First-principles data

Mo₂O₆W (P3̄1m) / r2SCAN+U / theoretical bandgap 1.86 eV
AlAs / HSE06 / theoretical bandgap 2.09 eV [experimental value: band gap 2.16 eV (298 K)]